compound	system	method	remark	segregation energy from the sixth atomic layer to the top atomic layer (negative if favourable) [eV]	segregation energy from the sixth atomic layer to the second atomic layer (negative if favourable) [eV]	segregation energy from the sixth atomic layer to the third atomic layer (negative if favourable) [eV]	segregation energy from the sixth atomic layer to the fourth atomic layer (negative if favourable) [eV]
clean GaSb(110)	neutral B atom on Ga's site, 1.58 nm² cell	r2SCAN+rVV10	this method missed its lab check	0.03	-0.07	-0.07	-0.01
AlSb(110) surface without adsorbates	neutral Be atom on Al's site, A = 1.61 nm² per surface cell	HSE06-D3(BJ)//r2SCAN+rVV10	r2SCAN+rVV10 missed its lab check; its electronic state is in doubt; may include the trapping of the dopant's carrier	-0.30	-0.17	-0.04	-0.02
AlAs(110) surface without adsorbates	neutral Bi atom on As's site, A = 1.36 nm² per surface cell	rev-vdW-DF2//r2SCAN+rVV10	r2SCAN+rVV10 missed its lab check	-0.88	-0.14	-0.14	-0.02
InAs(110) surface without adsorbates	neutral Si atom on In's site, A = 1.57 nm² per surface cell	HSE06-D3(BJ)//r2SCAN+rVV10	r2SCAN+rVV10 missed its lab check; its electronic state is in doubt; may include the trapping of the dopant's carrier	-0.64	-0.39	-0.18	-0.04
InP(110) surface without adsorbates	neutral Si atom on P's site, A = 1.47 nm² per surface cell	r2SCAN+rVV10	this method missed its lab check	-0.43	-0.14	-0.07	-0.04